Ge2N2O [Imm2, no. 44]
functional: DFT-HSE06
total magnetic moment per atom: 0.00 Bohr magnetons per atom

LiNb3O8 [P21/c]
functional: DFT-r2SCAN
volumetric mass density: 4.99 g/cm³
E_hull (compound itself excluded from the hull): -14 meV atom⁻¹
E_coh: 6.50 eV/atom

(102)-oriented AgBa2O4Sc surface [P4/mmm, no. 123]
functional: DFT-r2SCAN
specific surface energy: 0.93 J/m2

CP3Ti4 [P6_3/mmc, no. 194]
functional: DFT-PBEsol
total magnetic moment per atom: 0.00 Bohr magnetons per atom

Au4Pd5Sm [Cmmm, no. 65]
functional: DFT-r2SCAN
room-temperature resistivity: 8.9 uOhm cm

TbReCo [Imma]
functional: DFT-r2SCAN
enthalpy of formation: -0.12 eV/atom

HfN4Ti5 [C2/m, no. 12]
functional: DFT-r2SCAN
volumetric mass density: 6.68 g/cm³
E_hull (compound itself excluded from the hull): 78 meV atom⁻¹
E_coh: 6.49 eV/atom
density of states at the Fermi energy: 0.51 per eV per atom

OsBeSi [Fdd2]
functional: DFT-r2SCAN
total magnetic moment per atom: 0.00 Bohr magnetons per atom

GaMo4S4Se4 [F-43m, no. 216]
functional: DFT-r2SCAN
remark: the magnetic order is undecided
maximum local moment m_max: 0.18 Bohr magnetons
magnetisation μ0M: 0.05 T
energy change from FM to the most stable non-FM ordering: 0.0 meV per magnetic atom

Au2Cd3 [Cmcm, no. 63]
functional: DFT-r2SCAN
G: 22 GPa
Young modulus: 61 GPa

CaLa3Rh4O14 [Pmna]
functional: DFT-r2SCAN
volumetric mass density: 6.50 g/cm³
E_hull (compound itself excluded from the hull): 16 meV atom⁻¹
E_coh: 5.55 eV/atom
density of states at the Fermi energy: 0.18 per eV per atom

Ga2HgSe2Si6 [R-3m, no. 166]
functional: r²SCAN+rVV10
mean atomic volume: 23.1 A^3/atom